Computed values

Formula & Symmetry & System & Theory & Result \\
\hline
Pb2SrIrO6 & Fm-3m & - & DFT (PBEsol) & volume per atom 15.0 Å3/atom \\
Sn2HfTiO6 & I4mm & on the lattice of Ge2HfTiO6 & HSE03 & calculated VBM–CBM gap 2.10 eV \\